Simulation summary

crystal  symmetry  case  method  remark  result
monoclinic C5FeO5  C2/c, no. 15  -  LDA+U  doubtful  directionally averaged hole effective mass (harmonic mean) 6.047 mₑ
rhombohedral CdLa2MnO6  R-3, no. 148  -  rVV10  -  directionally averaged hole effective mass (harmonic mean) 3.057 mₑ; Hill shear modulus 35.33 GPa; Hill-averaged Young's modulus 97.59 GPa; c11 222.1 GPa; c12 117.7 GPa; c13 85.96 GPa
hexagonal TiCu2Al  P63/mmc, no. 194  +1.5% (0001) biaxial strain, out-of-plane dimension fixed  PET-OMat-S (machine-learned potential)  -  ΔE vs. the undeformed cell 6.120 meV/atom; average in-plane stress (σxx + σyy)/2 (tensile > 0) 4.452 GPa
trigonal Hf2S3Te  P3m1, no. 156  in the Pt2S3Te lattice  r2SCAN+D3(BJ)  -  bulk elastic modulus 109 GPa
trigonal Mn3Co5Ni2  P3m1, no. 156  -  PET-OMat-S (machine-learned potential)  -  Hill shear modulus 102.8 GPa; Hill-averaged Young's modulus 242.2 GPa; c11 279.8 GPa; c12 80.00 GPa; c13 26.29 GPa; c33 305.8 GPa
tetragonal YbNi2As2  I4/mmm, no. 139  +2% (100) biaxial strain, out-of-plane dimension fixed  PBEsol  doubtful: the average over energy may be far from the value at the Fermi level itself, and can even change the other way  DOS within ~0.2 eV of EF 1.028 states/eV per atom
tetragonal Ti3Ni  I4/mmm, no. 139  -  PBEsol  -  mass density 5.748 g/cc; average nearest-neighbor distance 2.655 Å; cell parameter a 3.755 Å; unit-cell parameter c 16.58 Å; average of the 12 shortest interatomic distances from the Ti site 2.749 Å
rhombohedral Cd5Zn2Se2Te5  R3m, no. 160  -  r²SCAN  -  directionally averaged hole effective mass (harmonic mean) 0.267 mₑ
trigonal PdAu2In  P3m1, no. 156  uniaxial ε_[11-20] = -2.25%, ε⊥ = 0  PBEsol  -  DOS within ~0.2 eV of EF 0.343 states/eV per atom; ⟨vF⟩ 7.667 10⁵ m/s; ΔE vs. the undeformed cell 3.688 meV/atom; stress along the uniaxial loading direction (positive for tension) -3.016 GPa
Mg6TiO8  Fm-3m  +1% uniaxial strain along [001]  HSE06  -  lowest Γ-point phonon frequency excluding acoustic modes (imaginary reported as negative) 187.1 cm^-1
tetragonal TaAu  P4/mmm, no. 123  -  r²SCAN  -  mass density 18.12 g/cc; average nearest-neighbor distance 2.896 Å; cell parameter a 2.896 Å; unit-cell parameter c 4.129 Å; average of the 12 shortest interatomic distances from the Au site 2.904 Å
orthorhombic CsRbNa4As2  Pmm2, no. 25  -  r²SCAN  -  computed smallest valence-to-conduction band gap at the same k-point 0.564 eV